Computed values

MgSn₂O₃ (space group Pmn2₁), -1% biaxial strain in the (001) plane / PET-OMAD-S (machine-learned potential) / V/N: 18.5 Å³/atom
ZrTaC₂ (space group C2/m) / LDA / heat of formation: -0.89 eV/atom
Ba3IrO6 (space group C2/m), +2.4% biaxial strain in the (010) plane / r2SCAN (remark: doubtful: two programs disagree under PBEsol) / magnetic moment per atom: 0.30 μB per atom
Rb2CoF6 (space group Fm-3m) / r2SCAN+rVV10 / magnetic moment per atom: 0.56 μB per atom
BiInHg₂Sr (space group C2/m), +1% biaxial strain in the (010) plane / PBEsol / strain energy per atom: 0.840 meV atom⁻¹ / avg. in-plane stress (+ = tension): 0.391 GPa
PtPd₂Y₃Li₃Si₃ (space group Cc) / PET-OMAD-S (machine-learned potential) / heat of formation: -0.75 eV/atom
Sr₂CaPBi (space group P4/mmm) / r2SCAN / lattice parameter a: 5.761 Å / c-axis length: 5.429 Å / crystal density: 4.196 g/cm³ / average distance from each atom to its closest neighbor: 3.029 Å
ZnCd₇SeTe₇ (space group R3m) / r2SCAN / lattice parameter a: 4.559 Å / c-axis length: 89.56 Å / crystal density: 5.638 g/cm³ / average distance from each atom to its closest neighbor: 2.768 Å / shortest bond length from Zn to its first coordination sphere: 2.651 Å / distance from zinc to the furthest atom in its first coordination sphere: 2.741 Å